First-principles data

| crystal | space group | case | functional | remark | result |
|---|---|---|---|---|---|
| RbO₈ | #123 | neutral interstitial hydrogen (Hᵢ), 36-atom cell | SOGGA | - | density of states within about 0.4 eV of the Fermi level 0.458 states/eV per atom |
| MnFe₂Pd₄Ni₅ | #99 | neutral nickel on the iron site (Ni_Fe) (next to 4 Ni and 8 Pd), 48-atom cell | r2SCAN | - | density of states within about 0.4 eV of the Fermi level 0.631 states/eV per atom; spin polarisation near the Fermi level -53.78 %; net spin moment of the cell 59.47 μB; largest spin moment on one atom 3.891 μB |
| Sc₂FeAu | #123 | neutral gold on the iron site (Au_Fe), 32-atom cell | BEEF-vdW | - | density of states within about 0.4 eV of the Fermi level 0.655 states/eV per atom |
| PtPd₃ | #187 | copper on the platinum site (Cu_Pt), 1 in 9 | r2SCAN | - | density of states within about 0.4 eV of the Fermi level 1.626 states/eV per atom |
| GeTe2 | P-3m1 | - | PBEsol | - | density of states within about 0.4 eV of the Fermi level 0.594 states/eV per atom |
| UIrGa5 | P4/mmm | Al substituting for Ga (12-fold site), 1 in 20 | PBEsol | - | density of states within about 0.4 eV of the Fermi level 0.834 states/eV per atom |
| HfFeIn₅ | #47 | neutral hafnium on the iron site (Hf_Fe), 28-atom cell | HSE06 | - | density of states within about 0.4 eV of the Fermi level 0.353 states/eV per atom; spin polarisation near the Fermi level -6.75 %; net spin moment of the cell 2.471 μB; largest spin moment on one atom 2.805 μB |
| Sc₆HfZrO₁₂ | #6 | - | PBEsol | - | density of states within about 0.4 eV of the Fermi level 0.145 states/eV per atom; shear modulus (Hill average) 94.18 GPa; Young's modulus (Hill average) 244.4 GPa; highest zone-centre vibration of the computed cell 630.6 cm⁻¹; energy of mixing from Sc3ZrO6 and Sc3HfO6 in the P21/m structure 0.011 meV/atom; Poisson's ratio (Hill average) 0.297 |
| Ti6Ga2N | P4/mmm | neutral N vacancy, 36-atom cell | r2SCAN | - | density of states within about 0.4 eV of the Fermi level 1.014 states/eV per atom |
| Sc₄GaC₂Bi | #187 | neutral bismuth monovacancy (V_Bi), 32-atom cell | HSE06 | - | density of states within about 0.4 eV of the Fermi level 0.272 states/eV per atom |
| Ti₂NbRu₃ | #123 | palladium on the ruthenium site (Pd_Ru) (site 3 of 4), 8.33% Pd | r2SCAN | - | density of states within about 0.4 eV of the Fermi level 0.723 states/eV per atom |
| La₂Zn₆Ge₃ | #189 | indium on the zinc site (In_Zn) (7-fold site), 1 in 18 | r2SCAN+SOC | - | density of states within about 0.4 eV of the Fermi level 0.212 states/eV per atom |
| TiRhCo₂ | #123 | gold on the rhodium site (Au_Rh), 1 in 8 | PBEsol | - | density of states within about 0.4 eV of the Fermi level 1.246 states/eV per atom |
| Pt₅S₄Se₃Te₃ | #1 | neutral platinum monovacancy (V_Pt) (next to 2 S, 2 Se and 2 Te), 30-atom cell | r2SCAN+D3(BJ) | doubtful: the cell, or its vacuum, may be too small for this result | density of states within about 0.4 eV of the Fermi level 0.211 states/eV per atom |
| MnCu3Al4 | P4/mmm | neutral Al vacancy (14-fold site), 32-atom cell | PBEsol | - | density of states within about 0.4 eV of the Fermi level 0.401 states/eV per atom; spin polarisation near the Fermi level -17.16 %; net spin moment of the cell 7.793 μB; largest spin moment on one atom 2.000 μB |
| TaNbPdS6 | Cm | - | rVV10 | - | density of states within about 0.4 eV of the Fermi level 0.159 states/eV per atom; shear modulus (Hill average) 24.13 GPa; Young's modulus (Hill average) 61.87 GPa; highest zone-centre vibration of the computed cell 372.0 cm⁻¹; energy of mixing from Ta2PdS6 and Nb2PdS6 in the C2/m structure 0.079 meV/atom; Poisson's ratio (Hill average) 0.282 |
| ordered Ta₀.₅Nb₀.₅C | #166 | nitrogen on the carbon site (N_C) (next to 6 Ta), 25% N | vdW-DF-cx | - | density of states within about 0.4 eV of the Fermi level 0.335 states/eV per atom |
| Ca₃La₂ | #166 | neutral interstitial hydrogen (Hᵢ), 35-atom cell | r2SCAN+SOC | - | density of states within about 0.4 eV of the Fermi level 1.237 states/eV per atom |
| Ir₅Ge₇ | #107 | neutral germanium monovacancy (V_Ge) (site 2 of 3), 36-atom cell | r2SCAN+SOC | - | density of states within about 0.4 eV of the Fermi level 0.393 states/eV per atom |
| Hf₄Co₇Ge₆ | #229 | cadmium on the germanium site (Cd_Ge), 1 in 12 | LDA | - | density of states within about 0.4 eV of the Fermi level 0.485 states/eV per atom |
| Fe5O8 | C2/m | - | PBEsol | - | density of states within about 0.4 eV of the Fermi level 0.652 states/eV per atom; spin polarisation near the Fermi level -71.48 %; largest spin moment on one atom 3.547 μB |
| Hf5FeSb2 | C2/c | Mo substituting for Fe, 1 in 4 | r2SCAN+rVV10 | - | density of states within about 0.4 eV of the Fermi level 0.823 states/eV per atom |
| ZrPdAg | P63/mmc | neutral Pd-on-Zr antisite, 36-atom cell | r2SCAN | - | density of states within about 0.4 eV of the Fermi level 0.657 states/eV per atom |
| Ti₃Zn₃N | #227 | molybdenum on the titanium site (Mo_Ti), 1 in 12 | optPBE-vdW | - | density of states within about 0.4 eV of the Fermi level 0.672 states/eV per atom |
| ordered Hf₀.₅Zr₀.₅V₂ | #216 | neutral vanadium monovacancy (v_V), 24-atom cell | r2SCAN | - | density of states within about 0.4 eV of the Fermi level 1.710 states/eV per atom |
| Co₂NiCuAl₄ | #38 | neutral copper monovacancy (V_Cu), 32-atom cell | HSEsol | - | density of states within about 0.4 eV of the Fermi level 0.280 states/eV per atom |
| Hf₃Zr₄CN₆ | #1 | oxygen on the nitrogen site (O_N) (site 1 of 6), 1 in 12 | r2SCAN | - | density of states within about 0.4 eV of the Fermi level 0.288 states/eV per atom |
| L12 ScGa3 | Pm-3m | Zn substituting for Ga, 1 in 24 | HSE06 | - | density of states within about 0.4 eV of the Fermi level 0.285 states/eV per atom |
| Hf₈C₄N₃ | #12 | - | PBEsol | - | density of states within about 0.4 eV of the Fermi level 0.244 states/eV per atom |
| Hf₅AgSn₃ | #193 | - | LDA | - | density of states within about 0.4 eV of the Fermi level 0.709 states/eV per atom |
| AgCu₂SbSe₄ | #121 | bismuth on the antimony site (Bi_Sb), 1 in 4 | PBEsol | - | density of states within about 0.4 eV of the Fermi level 0.407 states/eV per atom |
| HfTi₅Ga₆ | #71 | neutral titanium on the gallium site (Ti_Ga) (next to 4 Ga, 1 Hf and 7 Ti), 36-atom cell | HSE12 | - | density of states within about 0.4 eV of the Fermi level 0.491 states/eV per atom |